Calculated properties

crystal; space group; method; formation energy [eV per atom]
Cs2PdPt3O6; R-3m, rhombohedral; r2SCAN meta-GGA; -0.83